Calculated properties

According to HSE06 with spin-orbit coupling, Li4Tl(CN2)2(NH2) (Cmm2) has a single-axis share of the spin texture at the conduction band minimum in HSE06 of 65 %, a spin splitting at the bottom of the conduction band with the HSE06 hybrid functional of 0.000 meV, an E_g (HSE06+SOC) of 3.04 eV, a uniaxial share of the spin texture around the valence band maximum, calculated with HSE06 of 93 %, a valence-band-edge spin splitting calculated with HSE06 of 14 meV and a linear-in-k spin-splitting parameter of the valence band edge from HSE06 of 0.17 eV Å.
According to HSE06 with spin-orbit coupling, CsSnBi (P3m1) has a single-axis share of the spin texture at the conduction band minimum in HSE06 of 50 %, a spin splitting at the bottom of the conduction band with the HSE06 hybrid functional of 70 meV, an E_g (HSE06+SOC) of 0.15 eV, a valence-band-edge spin splitting calculated with HSE06 of 273 meV, a linear spin-splitting coefficient at the conduction band minimum (HSE06) of 1.78 eV Å and an overall weight of one spin axis in the CB-edge spin texture with the HSE06 hybrid functional of 50 %.
According to HSE06 with spin-orbit coupling, Bi2PTe3IBr2 (P31m) has a single-axis share of the spin texture at the conduction band minimum in HSE06 of 50 %, a spin splitting at the bottom of the conduction band with the HSE06 hybrid functional of 132 meV, an E_g (HSE06+SOC) of 0.46 eV, a uniaxial share of the spin texture around the valence band maximum, calculated with HSE06 of 50 %, a valence-band-edge spin splitting calculated with HSE06 of 182 meV and a linear-in-k spin-splitting parameter of the valence band edge from HSE06 of 2.08 eV Å.
At the HSE06 with spin-orbit coupling level, BiBO3 (Cc) shows a single-axis share of the spin texture at the conduction band minimum in HSE06 of 88 %, a spin splitting at the bottom of the conduction band with the HSE06 hybrid functional of 174 meV, an E_g (HSE06+SOC) of 3.88 eV, a valence-band-edge spin splitting calculated with HSE06 of 117 meV, a linear spin-splitting coefficient at the conduction band minimum (HSE06) of 0.84 eV Å and an overall weight of one spin axis in the CB-edge spin texture with the HSE06 hybrid functional of 88 %.
At the HSE06 with spin-orbit coupling level, LaBi2Te4I (P3m1) shows a single-axis share of the spin texture at the conduction band minimum in HSE06 of 50 %, a spin splitting at the bottom of the conduction band with the HSE06 hybrid functional of 315 meV, an E_g (HSE06+SOC) of 0.23 eV, a uniaxial share of the spin texture around the valence band maximum, calculated with HSE06 of 50 %, a valence-band-edge spin splitting calculated with HSE06 of 161 meV and a linear-in-k spin-splitting parameter of the valence band edge from HSE06 of 2.03 eV Å.
At the HSE06 with spin-orbit coupling level, PbYBiZrO6 (R3) shows a single-axis share of the spin texture at the conduction band minimum in HSE06 of 99 %, a spin splitting at the bottom of the conduction band with the HSE06 hybrid functional of 196 meV, an E_g (HSE06+SOC) of 3.69 eV, a valence-band-edge spin splitting calculated with HSE06 of 10 meV, a linear spin-splitting coefficient at the conduction band minimum (HSE06) of 0.93 eV Å and an overall weight of one spin axis in the CB-edge spin texture with the HSE06 hybrid functional of 79 %.
At the HSE06 with spin-orbit coupling level, SbAsTe2S (R3m) shows a single-axis share of the spin texture at the conduction band minimum in HSE06 of 50 %, a spin splitting at the bottom of the conduction band with the HSE06 hybrid functional of 234 meV, an E_g (HSE06+SOC) of 0.35 eV, a uniaxial share of the spin texture around the valence band maximum, calculated with HSE06 of 50 %, a valence-band-edge spin splitting calculated with HSE06 of 156 meV and a linear-in-k spin-splitting parameter of the valence band edge from HSE06 of 2.41 eV Å.
According to HSE06 with spin-orbit coupling, Bi(OH)Te·2H2O (Cm) has a single-axis share of the spin texture at the conduction band minimum in HSE06 of 53 %, a spin splitting at the bottom of the conduction band with the HSE06 hybrid functional of 0.000 meV, an E_g (HSE06+SOC) of 1.15 eV, a uniaxial share of the spin texture around the valence band maximum, calculated with HSE06 of 96 %, a valence-band-edge spin splitting calculated with HSE06 of 0.000 meV and a linear-in-k spin-splitting parameter of the valence band edge from HSE06 of 0.05 eV Å.
According to HSE06 with spin-orbit coupling, ScInSb2B3N3Te6 (P3) has a single-axis share of the spin texture at the conduction band minimum in HSE06 of 85 %, a spin splitting at the bottom of the conduction band with the HSE06 hybrid functional of 12 meV, an E_g (HSE06+SOC) of 0.24 eV, a valence-band-edge spin splitting calculated with HSE06 of 159 meV, a linear spin-splitting coefficient at the conduction band minimum (HSE06) of 0.47 eV Å and an overall weight of one spin axis in the CB-edge spin texture with the HSE06 hybrid functional of 82 %.
At the HSE06 with spin-orbit coupling level, (NH4)3Pb3BiTe4F4 (P3m1) shows a single-axis share of the spin texture at the conduction band minimum in HSE06 of 50 %, a spin splitting at the bottom of the conduction band with the HSE06 hybrid functional of 205 meV, an E_g (HSE06+SOC) of 0.15 eV, a uniaxial share of the spin texture around the valence band maximum, calculated with HSE06 of 50 %, a valence-band-edge spin splitting calculated with HSE06 of 23 meV and a linear-in-k spin-splitting parameter of the valence band edge from HSE06 of 0.60 eV Å.
At the HSE06 with spin-orbit coupling level, CaHfO3 (calcium hafnate) (R3c) shows a single-axis share of the spin texture at the conduction band minimum in HSE06 of 50 %, a spin splitting at the bottom of the conduction band with the HSE06 hybrid functional of 31 meV, an E_g (HSE06+SOC) of 6.35 eV, a valence-band-edge spin splitting calculated with HSE06 of 54 meV, a HSE06 conduction-band-edge Rashba constant of 0.32 eV Å and an overall weight of one spin axis in the CB-edge spin texture with the HSE06 hybrid functional of 50 %.
According to HSE06 with spin-orbit coupling, BiAsTeSeS (R3m) has a single-axis share of the spin texture at the conduction band minimum in HSE06 of 50 %, a spin splitting at the bottom of the conduction band with the HSE06 hybrid functional of 201 meV, an E_g (HSE06+SOC) of 0.22 eV, a valence-band-edge spin splitting calculated with HSE06 of 93 meV, a linear spin-splitting coefficient at the conduction band minimum (HSE06) of 3.36 eV Å and an overall weight of one spin axis in the CB-edge spin texture with the HSE06 hybrid functional of 50 %.
At the HSE06 with spin-orbit coupling level, Sr2SnAsF3 (P3m1) shows a single-axis share of the spin texture at the conduction band minimum in HSE06 of 50 %, a spin splitting at the bottom of the conduction band with the HSE06 hybrid functional of 0.000 meV, an E_g (HSE06+SOC) of 2.26 eV, a valence-band-edge spin splitting calculated with HSE06 of 0.000 meV, a HSE06 valence-band split-off gap Δ_so of 0.359 eV and a linear-in-k spin-splitting parameter of the valence band edge from HSE06 of 0.00 eV Å.
At the HSE06 with spin-orbit coupling level, PbGeTe2 (R3m) shows a single-axis share of the spin texture at the conduction band minimum in HSE06 of 62 %, a spin splitting at the bottom of the conduction band with the HSE06 hybrid functional of 102 meV, an E_g (HSE06+SOC) of 0.51 eV, a valence-band-edge spin splitting calculated with HSE06 of 137 meV, a linear spin-splitting coefficient at the conduction band minimum (HSE06) of 2.46 eV Å and an overall weight of one spin axis in the CB-edge spin texture with the HSE06 hybrid functional of 61 %.